With LC-ωPBE-D3(BJ)/SMD//B3LYP-D4 with no outer waters, we obtain for the solution equilibrium [In(H₂O)₆]^3+ + C₅H₈NO₂^- <=> [In(C₅H₈NO₂)(H₂O)₄]^2+ + 2 H₂O with water as the solvent (ligand, in any protonation state: L-prolinate) (remark: the same calculation in ωB97M-V/SMD missed its lab check; the method's mean absolute error on like measurements is 10.4 log units) a common logarithm of the equilibrium binding constant at 25 °C of 20.5.
With PBE0-D3(BJ)/SMD//B3LYP-D4 with 12 explicit outer waters, we obtain for [Au(C₃H₄N₂)(H₂O)₃]^3+ + C₃H₄N₂ <=> [Au(C₃H₄N₂)₂(H₂O)₂]^3+ + H₂O (aqueous) (ligand, in any protonation state: imidazole) (remark: the same calculation in ωB97M-V/SMD missed its lab check; the method's mean absolute error on like measurements is 3.3 log units) a common logarithm of the equilibrium binding constant at 25 °C of 10.4.
Calculations on the aqueous equilibrium [Co(H2O)6]²⁺ + C6H18N4 ⇌ [Co(C6H18N4)(H2O)2]²⁺ + 4 H2O (ligand, in any protonation state: triethylenetetramine) with ωB97M-V/SMD//B3LYP-D4 with no outer waters (remark: this method missed its lab check; the method's mean absolute error on like measurements is 9.3 log units) yield a common logarithm of the equilibrium binding constant at 25 °C of 24.6 and a ΔG°_rxn(25 °C) of -140.6 kJ/mol.
Calculations on the reaction [Ru(C₂O₄)(H₂O)₄] + C₂O₄²⁻ ⇌ [Ru(C₂O₄)₂(H₂O)₂]²⁻ + 2 H₂O in aqueous solution (ligand, in any protonation state: oxalate) with ωB97M-V/SMD//B3LYP-D4 with no outer waters (remark: this method missed its lab check; the method's mean absolute error on like measurements is 9.3 log units) yield a common logarithm of the equilibrium binding constant at 25 °C of 11.2 and a ΔG°_rxn(25 °C) of -63.7 kJ/mol.
With ωB97M-V/SMD//B3LYP-D4 with no outer waters, we obtain for the aqueous equilibrium [Sn(H2O)5]²⁺ + I⁻ ⇌ [SnI(H2O)5]⁺ (remark: this method missed its lab check; the method's mean absolute error on like measurements is 9.3 log units; a structure keeps a stray imaginary mode) a common logarithm of the equilibrium binding constant at 25 °C of 3.5 and a ΔG°_rxn(25 °C) of -20.1 kJ/mol.
Calculations on the ligand exchange [Al(C₂H₄NO₂)(H₂O)₄]²⁺ + C₂H₄NO₂⁻ ⇄ [Al(C₂H₄NO₂)₂(H₂O)₂]⁺ + 2 H₂O in aqueous medium (ligand, in any protonation state: glycinate) with ωB97M-V/SMD//B3LYP-D4 with 12 explicit outer waters (remark: this method missed its lab check; the method's mean absolute error on like measurements is 2.5 log units) yield a common logarithm of the equilibrium binding constant at 25 °C of 7.5 and a ΔG°_rxn(25 °C) of -42.7 kJ/mol.
With ωB97M-V/SMD//B3LYP-D4 with 12 explicit outer waters, we obtain for the aqueous equilibrium [Hg(C2H3N3)(H2O)5]²⁺ + C2H3N3 ⇌ [Hg(C2H3N3)2(H2O)3]²⁺ + 2 H2O (ligand, in any protonation state: 1,2,4-triazole) (remark: this method missed its lab check; the method's mean absolute error on like measurements is 2.5 log units) a common logarithm of the equilibrium binding constant at 25 °C of 6.2 and a ΔG°_rxn(25 °C) of -35.5 kJ/mol.
Calculations on Ga(H₂PO₄)₂(H₂O)₄+ + H₂PO₄- = Ga(H₂PO₄)₃(H₂O)₃ + H₂O (aqueous) (ligand, in any protonation state: phosphate) with ωB97M-V/SMD//B3LYP-D4 with no outer waters (remark: this method missed its lab check; the method's mean absolute error on like measurements is 9.3 log units; a structure keeps a stray imaginary mode) yield a common logarithm of the equilibrium binding constant at 25 °C of 9.0 and a ΔG°_rxn(25 °C) of -51.6 kJ/mol.
With r²SCAN-D4/SMD//B3LYP-D4 with 12 explicit outer waters, we obtain for the aqueous equilibrium [V(H2O)6]³⁺ + C6H4O2²⁻ ⇌ [V(C6H4O2)(H2O)4]⁺ + 2 H2O (ligand, in any protonation state: catecholate) (remark: the same calculation in ωB97M-V/SMD missed its lab check; the method's mean absolute error on like measurements is 2.9 log units) a common logarithm of the equilibrium binding constant at 25 °C of 23.3.
With LC-ωPBE-D3(BJ)/SMD//B3LYP-D4 with no outer waters, we obtain for the aqueous equilibrium [Co(NO3)(H2O)5]²⁺ + NO3⁻ ⇌ [Co(NO3)2(H2O)4]⁺ + H2O (ligand, in any protonation state: nitrate) (remark: the same calculation in ωB97M-V/SMD missed its lab check; the method's mean absolute error on like measurements is 10.4 log units) a common logarithm of the equilibrium binding constant at 25 °C of 3.0.
With r²SCAN-D4/SMD//B3LYP-D4 with 12 explicit outer waters, we obtain for the solution equilibrium [V(H₂O)₆]^3+ + C₅H₇O₂^- <=> [V(C₅H₇O₂)(H₂O)₄]^2+ + 2 H₂O with water as the solvent (ligand, in any protonation state: acetylacetonate) (remark: the same calculation in ωB97M-V/SMD missed its lab check; the method's mean absolute error on like measurements is 2.9 log units) a common logarithm of the equilibrium binding constant at 25 °C of 14.6.
Calculations on Fe(C₂H₃O₂)(H₂O)₅+ + C₂H₃O₂- = Fe(C₂H₃O₂)₂(H₂O)₄ + H₂O (aqueous) (ligand, in any protonation state: acetate) with ωB97M-V/SMD//B3LYP-D4 with 12 explicit outer waters (remark: this method missed its lab check; the method's mean absolute error on like measurements is 2.5 log units) yield a common logarithm of the equilibrium binding constant at 25 °C of -0.4 and a ΔG°_rxn(25 °C) of 2.4 kJ/mol.
Calculations on [Ru(C₃H₄N₂)(H₂O)₅]²⁺(aq) + C₃H₄N₂(aq) ⇌ [Ru(C₃H₄N₂)₂(H₂O)₄]²⁺(aq) + H₂O (ligand, in any protonation state: pyrazole) with r²SCAN-D4/SMD//B3LYP-D4 with 12 explicit outer waters (remark: the same calculation in ωB97M-V/SMD missed its lab check; the method's mean absolute error on like measurements is 2.9 log units) yield a common logarithm of the equilibrium binding constant at 25 °C of 10.0.
Calculations on the aqueous reaction [Ru(C₂O₄)₂(H₂O)₂]⁻ + C₂O₄²⁻ → [Ru(C₂O₄)₃]³⁻ + 2 H₂O (ligand, in any protonation state: oxalate) with PBE0-D3(BJ)/SMD//B3LYP-D4 with 12 explicit outer waters (remark: the same calculation in ωB97M-V/SMD missed its lab check; the method's mean absolute error on like measurements is 3.3 log units) yield a common logarithm of the equilibrium binding constant at 25 °C of 1.7.
Calculations on the ligand-exchange equilibrium [Zn(C₂H₈N₂)₂(H₂O)₂]²⁺ + C₂H₈N₂ ⇌ [Zn(C₂H₈N₂)₃]²⁺ + 2 H₂O in water (ligand, in any protonation state: ethylenediamine) with r²SCAN-D4/SMD//B3LYP-D4 with no outer waters (remark: the same calculation in ωB97M-V/SMD missed its lab check; the method's mean absolute error on like measurements is 10.1 log units) yield a common logarithm of the equilibrium binding constant at 25 °C of 7.4.
With PBE0-D3(BJ)/SMD//B3LYP-D4 with 12 explicit outer waters, we obtain for the aqueous equilibrium [Sn(C2H4NO2)(H2O)2]⁺ + C2H4NO2⁻ ⇌ [Sn(C2H4NO2)2] + 2 H2O (ligand, in any protonation state: glycinate) (remark: the same calculation in ωB97M-V/SMD missed its lab check; the method's mean absolute error on like measurements is 3.3 log units) a common logarithm of the equilibrium binding constant at 25 °C of 5.1.